r²SCAN+SOC gives the (100) surface of SrAgAl2Si (space group Imm2) (6.3 Å film) (remark: doubtful) a D(E) averaged from about 0.2 eV below to about 0.2 eV above EF of 0.549 states/eV per atom. r²SCAN+SOC gives the (10-10) facet of La1 Pd1 Pt2 Si2 (space group #164) (10.9 Å film) a D(E) averaged from about 0.2 eV below to about 0.2 eV above EF of 0.457 states/eV per atom. HSE06 hybrid DFT predicts that the (10-10) facet of Cu1 Pt2 Si2 Sr1 (space group #164) (3.6 Å film) has a D(E) averaged from about 0.2 eV below to about 0.2 eV above EF of 0.457 states/eV per atom. optPBE-vdW gives Er1 Zn2 (space group #74) a D(E) averaged from about 0.2 eV below to about 0.2 eV above EF of 2.478 states/eV per atom, a spin polarization P close to the Fermi level of -72.88 % and a largest on-site spin moment of 2.485 μ_B. r2SCAN meta-GGA predicts that a (10-10) film of Co4 Fe1 Pt1 (about 10 Å thick, with Mn for the outermost Co) has a D(E) averaged from about 0.2 eV below to about 0.2 eV above EF of 0.602 states/eV per atom, a spin polarization P close to the Fermi level of -55.25 % and a largest on-site spin moment of 3.955 μ_B. r2SCAN meta-GGA gives the (10-10) facet of Au2 Cu1 (space group #189) (19.5 Å film) a D(E) averaged from about 0.2 eV below to about 0.2 eV above EF of 0.282 states/eV per atom. sX-LDA gives the (100) surface of ScAlGe (space group Cmcm) (9.8 Å film) a D(E) averaged from about 0.2 eV below to about 0.2 eV above EF of 0.414 states/eV per atom. DFT (PBEsol) gives the (101) facet of Ca4 P1 Sn1 (space group #123) (8.2 Å film) a D(E) averaged from about 0.2 eV below to about 0.2 eV above EF of 0.454 states/eV per atom. r²SCAN+rVV10 predicts that the (110) facet of Au3 Cu1 Hf2 (space group #99) (7.4 Å film) has a D(E) averaged from about 0.2 eV below to about 0.2 eV above EF of 0.458 states/eV per atom. optPBE-vdW predicts that Au1 Ir2 Zn3 (space group #123) has a D(E) averaged from about 0.2 eV below to about 0.2 eV above EF of 0.286 states/eV per atom. r2SCAN meta-GGA predicts that La3InGe (space group Fmmm) has a D(E) averaged from about 0.2 eV below to about 0.2 eV above EF of 0.727 states/eV per atom. r²SCAN+SOC predicts that the (311) facet of Cu3Au-type NbIr3 (7.0 Å film) has a D(E) averaged from about 0.2 eV below to about 0.2 eV above EF of 0.898 states/eV per atom. vdW-DF3-opt1 gives In1 Ir1 Y2 (space group #123) (remark: doubtful) a D(E) averaged from about 0.2 eV below to about 0.2 eV above EF of 0.499 states/eV per atom. DFT (PBEsol) gives the (110) surface of NiB (space group I41/amd) (4.1 Å film) a D(E) averaged from about 0.2 eV below to about 0.2 eV above EF of 0.366 states/eV per atom. vdW-DF2 gives Cu3Au-type Pt3Sn a D(E) averaged from about 0.2 eV below to about 0.2 eV above EF of 0.301 states/eV per atom and a mean Fermi velocity ⟨vF⟩ of 3.048 10⁵ m/s. r2SCAN meta-GGA gives the (010) facet of Ga2 Pt1 Y2 (space group #12) (8.5 Å film) (remark: doubtful: the cells may differ in a second way, such as a distortion that only some of them made, so their differences needn't come from the stated change) a D(E) averaged from about 0.2 eV below to about 0.2 eV above EF of 0.553 states/eV per atom.